Computed values

PdK3HS2O6Cl2 in Cmc2_1
functional: r²SCAN shifted to the HSE06 gap
n (E ∥ a, λ = 589 nm): 1.88
b-axis refractive index at 589 nm: 1.73
n (E ∥ c, λ = 589 nm): 1.71

Pb3Se2At2 in C2/m
functional: r²SCAN+rVV10 shifted to the HSE06 gap
refractive index n for 589 nm light polarised at 48° to the c axis: 3.87
principal refractive index at 589 nm (39° from a): 4.03
b-axis refractive index at 589 nm: 4.22